Compound	Symmetry	System	Theory	Remark	Result
SiTe2	P21/c	electrons	HSE06+SOC	-	highest power factor over relaxation time (300 K) 5.6 ×10¹⁰ W/(m K² s); highest power factor over relaxation time (600 K) 15 ×10¹⁰ W/(m K² s); highest power factor over relaxation time (900 K) 26 ×10¹⁰ W/(m K² s)
antimony(III) sulfide	C2/m	electron carriers	HSE06+SOC	-	Seebeck coefficient at 900 K (doping 1e+18 per cm³) -584 μV/K; Seebeck coefficient at 900 K (doping 1e+19 per cm³) -388 μV/K; Seebeck coefficient at 900 K (doping 1e+20 per cm³) -206 μV/K; Seebeck coefficient at 900 K (doping 1e+21 per cm³) -63 μV/K
AgY₃Ca₃S₈	R3̄m	-	r2SCAN	-	highest phonon frequency 344 cm-1; highest longitudinal phonon frequency at gamma 344 cm-1; mean phonon frequency 179 cm-1; Debye temperature of the mean phonon frequency 344 K; widest phonon gap 0 cm-1; zero point energy 33.4 meV/atom
Cu2TiTe3	C2/m	Te 3d core level, reference: NiTe2, in space group 164	r2SCAN	-	binding energy from the Fermi level 572.71 eV; binding energy shift 0.09 eV; initial state part of the shift -0.58 eV; screening part of the shift 0.67 eV
Pt(SO4)2	C2/m	-	r²SCAN+rVV10	-	highest phonon frequency 1386 cm-1; highest longitudinal phonon frequency at gamma 1384 cm-1; mean phonon frequency 520 cm-1; Debye temperature of the mean phonon frequency 998 K; widest phonon gap 224 cm-1; zero point energy 96.8 meV/atom
ZnCoO3	C2/c	at 600 K	r²SCAN+U	-	lattice thermal conductivity within one 100 nm grain (a) 2.2 W/(m K); lattice thermal conductivity within one 100 nm grain (b) 3.5 W/(m K); lattice thermal conductivity within one 100 nm grain (c) 4.5 W/(m K)
Ge₂S₅	P1̄	-	r²SCAN+rVV10	-	volume 25 Å³ per atom
Mo₃FeS₄	P1̄	at T = 300 K	r2SCAN	-	frequency below which heat is carried (50%) 52 cm-1; frequency below which heat is carried (90%) 202 cm-1
B1 zinc monoselenide	-	free holes	HSE06+SOC	-	Seebeck coefficient at 900 K (doping 1e+18 per cm³) 40 μV/K; Seebeck coefficient at 900 K (doping 1e+19 per cm³) 42 μV/K; Seebeck coefficient at 900 K (doping 1e+20 per cm³) 57 μV/K; Seebeck coefficient at 900 K (doping 1e+21 per cm³) 120 μV/K
BaPd	Cmcm	-	r2SCAN	-	highest phonon energy 15 meV
CaHPO₄·2H₂O	Cc	free holes	HSE06+SOC	The holes are so heavy that they may hop rather than move in bands, which the calculation assumes	Seebeck coefficient at 900 K (doping 1e+18 per cm³) 840 μV/K; Seebeck coefficient at 900 K (doping 1e+19 per cm³) 642 μV/K; Seebeck coefficient at 900 K (doping 1e+20 per cm³) 443 μV/K; Seebeck coefficient at 900 K (doping 1e+21 per cm³) 241 μV/K
Bi₂Sr₅Te₂S₆	P3̄m1	free holes	r²SCAN+SOC	The undoped crystal's own electrons and holes change the coefficient by 10 μV/K or more up to 10¹⁸ per cm³ at 600 K and up to 10¹⁹ at 900 K, and the second set's often at heavier doping and lower temperature too. Those values, of which some even have their sign reversed, hang on the gap, and on giving electrons and holes the same relaxation time. r2SCAN usually makes a gap too narrow. HSE06 gives these bands a gap of 0.61 eV	Seebeck coefficient at 600 K (doping 1e+18 per cm³) 339 μV/K; Seebeck coefficient at 600 K (doping 1e+19 per cm³) 266 μV/K; Seebeck coefficient at 600 K (doping 1e+20 per cm³) 97 μV/K; Seebeck coefficient at 600 K (doping 1e+21 per cm³) 43 μV/K
CdMgTe₂	P4̄m2	electron carriers	r²SCAN+SOC	-	Seebeck coefficient at 600 K (doping 1e+18 per cm³) -350 μV/K; Seebeck coefficient at 600 K (doping 1e+19 per cm³) -168 μV/K; Seebeck coefficient at 600 K (doping 1e+20 per cm³) -66 μV/K
lautite (CuAsS)	-	free holes	r²SCAN+SOC	The undoped crystal's own electrons and holes change the coefficient by 10 μV/K or more up to 10¹⁹ per cm³ at 300 K, up to 10²⁰ at 600 K and up to 10²⁰ at 900 K, and the second set's often at heavier doping and lower temperature too. Those values, of which some even have their sign reversed, hang on the overlap, and on giving electrons and holes the same relaxation time. r2SCAN can close a real gap. HSE06 gives these bands a gap of 0.57 eV	Seebeck coefficient at 600 K (doping 1e+18 per cm³) -65 μV/K; Seebeck coefficient at 600 K (doping 1e+19 per cm³) -42 μV/K; Seebeck coefficient at 600 K (doping 1e+20 per cm³) 104 μV/K; Seebeck coefficient at 600 K (doping 1e+21 per cm³) 78 μV/K
SrAl2Se4	Cccm	-	r²SCAN+rVV10	-	rms displacement at 298 K (Se, a) 0.097 Å; rms displacement at 298 K (Se, b) 0.109 Å; rms displacement at 298 K (Se, c) 0.107 Å
Ba₂GeS₅	Cm	-	r²SCAN+rVV10 and r²SCAN	-	hole Frohlich coupling 3.67; hole polaron binding 80 meV; mean longitudinal polar phonon 21 meV